{"formula": "(CH3)3SiCl* on an otherwise adsorbate-free Mo(110) facet", "case": "0.89 intact molecules per nm²", "xc": "r²SCAN+rVV10", "remark": "at best metastable, as a reacted form is lower in r2SCAN+rVV10", "minimum Cl-Mo distance between adsorbate Cl and surface Mo [Å]": 2.65, "largest change in Si–Cl bond distance upon adsorption [Å]": 0.063}